First-principles data

With GGA-PBEsol, we obtain for tetragonal LaCuOSe (lanthanum copper oxyselenide) (P4/nmm, No. 129) (+2% biaxial strain parallel to (001)) an energy relative to the unstrained cell of 6.203 meV/atom and a mean in-plane stress, positive in tension of 2.836 GPa.